{"formula": "zinc-blende GaAs", "sg": "F-43m", "case": "interstitial Ir, net spin 1 μB at charge 0 and 0 μB at charge -1", "xc": "HISS", "remark": "the carrier changes its orbital on the way; such barriers missed their lab check, and real ones can be far lower", "classical capture barrier from the configuration-coordinate curves (electron capture at charge 0) [eV]": 0.01, "Marcus capture barrier (electron capture at charge 0) [eV]": 0.02}